Computed values

Within r2SCAN-L, Na substituting for Si in Si3Y5 (P63/mcm) (with 8.33% sodium) is found to have a density of states within about 0.4 eV of the Fermi energy of 0.706 states/eV per atom.

A neutral Ge antisite on the Sn site (site 2 of 3) in Ge3Se5Sn3Te (P3m1) (36 atoms per supercell, pure elements as reference) was studied in AM05 (remark: doubtful: it includes the strain energy of another functional's geometry), where its formation energy E_f equals 0.37 eV.

Within MACE-MPA-0 (machine-learned potential), N4Si2Sn (P21/m) is found to have a compression modulus of 169 GPa.

Within r²SCAN, the Al3In2RhY3 (10-10) surface (P-62m) (film thickness 12.3 Å) is found to have an average nearest-neighbor distance of 2.778 Å, a film thickness measured between the outermost atomic centers of 10.87 Å and a min. internuclear distance of 2.671 Å.

Within r²SCAN, a neutral Ga antisite on the Fe site in CoFeGaSi (F-43m) (32 atoms per supercell, pure elements as reference) (remark: doubtful) is found to have a formation energy E_f of 1.99 eV.

Mo substituting for W (3-fold site) in AlC2Nb2W (P3m1) (substitution level 1/8) was studied in HSE12s (remark: doubtful: the cells may differ in a second way, such as a distortion that only some of them made, so their differences needn't come from the stated change), where its density of states within about 0.4 eV of the Fermi energy equals 0.340 states/eV per atom.

Hf substituting for Ti (10-fold site) in Ti3Bi (C2/c) (1 in 24) was studied in optB88-vdW, where its density of states within about 0.4 eV of the Fermi energy equals 1.114 states/eV per atom.

A neutral Nb vacancy in BNbV (I4/mmm) (30-site supercell) was studied in AM05, where its density of states within about 0.4 eV of the Fermi energy equals 0.524 states/eV per atom.

The (010) surface of LaYCo2 (Amm2) (8.0 Å film) was studied in HSE06, where its density of states within about 0.2 eV of the Fermi energy equals 0.358 states/eV per atom.

Zn2ZrGe2 (Cmcm) was studied in HSE06 (remark: doubtful: it includes the strain energy of another functional's geometry), where its heat of formation equals -0.37 eV per atom.

Ba2S3Sr (Immm) was studied in PET-MAD-S 1.6 (machine-learned potential) (remark: without LO-TO splitting), where its highest phonon wavenumber at q = 0 (without LO–TO splitting) equals 213 1/cm.

Within r²SCAN, the P2Ru4Y (001) surface (P42/mnm) (film thickness 3.7 Å) is found to have a surface energy σ of 2.17 J/m2.

Within r²SCAN, InZnZr4 (C2/m) is found to have an a-axis lattice constant of 10.67 Å, a unit cell dimension b of 3.816 Å, a lattice constant c of 6.638 Å, a crystallographic density Dx of 7.040 g/cm3, an average nearest-neighbor distance of 2.972 Å and an angle β between the conventional lattice vectors a and c of 108.0 °.

ZnAlAsSe (R3m) was studied in PBEsol, where its heat of formation equals -0.55 eV per atom.

AlAs3GaIn3P2 (Pm) was studied in PBEsol, where its energy relative to the composition-weighted average of In3Ga2P2As3 and In3Al2P2As3 in their R3m forms equals 1.005 meV/atom.

Within PBEsol, Pt substituting for Ir (next to 6 Ir, 2 Ru and 5 Si) in Ir3RuSi2 (Pmc21) (substitution level 1/12) is found to have a substitutional energy of -0.10 eV.